First-principles data

compound & symmetry & system & method & remark & result \\
\hline
tetragonal Ti2Rh & I4/mmm & point defect Nb_Ti, 2.78% Nb & r²SCAN & - & cell length a 3.050 Å; c 9.828 Å; avg. dopant–NN distance (14 neighbors) 2.907 Å; relative change in volume per atom 0.262 % \\
monoclinic Sn2MnTe4(100) & C2/m & 13.5 Å film & r²SCAN & doubtful: it includes the strain energy of another functional's geometry & surface energy γ 0.2 J m-2 \\
spinel CdIn2O4 & Fd-3m & point defect Co_In, 25% Co & AM05 & - & calculated energy separation between the highest filled and lowest empty states 0.088 eV \\
FeB-type ZrGe & - & - & optB86b-vdW & doubtful: it includes the strain energy of another functional's geometry & enthalpy of formation -0.8 eV atom⁻¹ \\
monoclinic BaCuCrS3 & P2_1/m & - & r²SCAN & - & enthalpy of formation -1.3 eV atom⁻¹ \\
orthorhombic K2Hf2BrCl5 & Amm2 & - & r²SCAN & doubtful: the cell and its end members may not have kept one structure & ΔE_mix vs. P63/mmc KHfCl3 and P63/mmc KHfBr3 -0.461 meV/atom \\
hexagonal BaGaAl(11-20) & P-6m2 & 13.3 Å film & MACE-MPA-0 (machine-learned potential) & - & surface energy γ 0.7 J m-2 \\
Fr4RbBr5 & Immm & - & sX-LDA & - & calculated smallest direct gap 4.441 eV \\
hexagonal Mg2Sc3Ni3 & P6_3/mcm & point defect Mn_Ni, 1 in 12 & GGA-PBEsol & - & N(E) within ~0.4 eV of E_F 0.843 states/eV per atom; spin polarization near the Fermi level -6.10 %; net magnetic moment of the simulation cell (spin only) 2.069 μB; maximum atom-resolved spin moment 2.673 μB \\
NbRhCoGa & F-43m & (110) surface, 10.7 Å film & GGA-PBEsol & - & N(E) within ~0.2 eV of E_F 0.734 states/eV per atom; spin polarization near the Fermi level 15.22 %; maximum atom-resolved spin moment 1.092 μB \\
1T-TiSSe & P3m1 & - & r²SCAN & doubtful: it includes the strain energy of another functional's geometry & enthalpy of formation -1.4 eV atom⁻¹ \\
InAl3P2As2 & R3m & - & r2SCAN+SOC & doubtful: it includes the strain energy of another functional's geometry & enthalpy of formation -0.6 eV atom⁻¹ \\
Ta4NbW5 & Cmmm & - & PET-MAD-S 1.6 (machine-learned potential) & - & isotropic shear modulus μ (Hill approximation) 71.19 GPa; aggregate Young's modulus Y (VRH) 188.7 GPa; maximum zone-centre phonon frequency ω_max of the modelled cell 192.1 cm⁻¹; ΔE_mix vs. I4/mmm Ta2W3 and I4/mmm Ta2Nb3 3.887 meV/atom; Voigt-Reuss-Hill Poisson ratio ν_VRH 0.326; isotropic aggregate V_P 4.018 km/s \\
argutite (GeO2) & - & point defect Au_Ge, 1 in 8 & CAM-B3LYP & - & calculated energy separation between the highest filled and lowest empty states 0.000 eV \\
hexagonal Zr3Nb2Sn3 & P6_3/mcm & point defect V_Nb^{0}, 32-atom cell, from the pure elements & TM & doubtful: it includes the strain energy of another functional's geometry & E_f 2.1 eV \\
monoclinic SrCaAu3Ag & C2 & - & r²SCAN & - & N(E) within ~0.4 eV of E_F 0.335 states/eV per atom \\